Simulation summary

Formula & Case & Functional & Remark & Leaving-group distance d(B–O_lg) at the attacked B [angstrom] & Interatomic distance from the attacked B center to the S of the reacting molecule [angstrom] & r(S_mol···H_transferred) [angstrom] & Distance between the leaving O and the transferred H [angstrom] \\
\hline
BPSG with an atomic ratio B:P:Si = 3:2:14 (modeled as Si$_{28}$B$_{6}$P$_{4}$O$_{75}$) & reaction B-O + H2S → B-SH + H-O of one molecule with one B-O bond, at one 1.36 Å bond picked for a low product, with the attacked B bonded to 3 O, and the leaving O to 1 B and 1 Si at an angle of 149° to the bond, in the product & r2SCAN+rVV10 & the glass is a bond-switching model; other bonds change too & 3.29 & 1.80 & 4.35 & 0.98 \\